According to PBE against the same mixture, Li2PtS2 [Immm, orthorhombic] (compare: mixture) has a ΔE_PBE vs. competing-phase mixture of 96 meV/atom. At the PBE against the same mixture level, CaSe·2H2O [P4mm, tetragonal] (compare: mixture) shows a ΔE_PBE vs. competing-phase mixture of 62 meV/atom. According to PBE against the same mixture, Ca2BiF7 [Imm2, orthorhombic] (compare: mixture) has a ΔE_PBE vs. competing-phase mixture of 75 meV/atom. According to PBE against the same mixture, ReTcB4 [Pmmn, orthorhombic] (compare: mixture) has a ΔE_PBE vs. competing-phase mixture of -3 meV/atom. At the PBE against the same mixture level, Ta8HgSe [P4mm, tetragonal] (compare: mixture) shows a ΔE_PBE vs. competing-phase mixture of 89 meV/atom. At the PBE against the same mixture level, KNi2Se2 [I4/mmm, tetragonal] (compare: mixture) shows a ΔE_PBE vs. competing-phase mixture of 57 meV/atom. According to PBE against the same mixture, SbBO3 [Pna2_1, orthorhombic] (compare: mixture) has a ΔE_PBE vs. competing-phase mixture of 36 meV/atom. According to PBE against the same mixture, Heusler LiPd2Si (compare: mixture) has a ΔE_PBE vs. competing-phase mixture of -30 meV/atom.